Calculated properties

r2SCAN molecular dynamics run on dimerized Si(100) (2×1) with a single Cl chemisorbed on every dimer atom, recoil ejection of Cl from the surface, kick 25° from the outward normal at a random open azimuth to the Cl atom, which has 1 Cl-Si bond to the surface and is outermost, 1.18 nm² cell at 0 K, one trajectory after a recoil of 5.119 eV finished: local magnetic moment in the atomic spheres of the Cl at 12.07 fs = 0.00 Bohr magnetons, local magnetic moment in the atomic spheres of the Cl at 25.04 fs = 0.00 Bohr magnetons, local magnetic moment in the atomic spheres of the Cl at 44.82 fs = 0.00 Bohr magnetons, local magnetic moment in the atomic spheres of the Cl at 67.36 fs = 0.46 Bohr magnetons, local magnetic moment in the atomic spheres of the Cl at 95.19 fs = 0.50 Bohr magnetons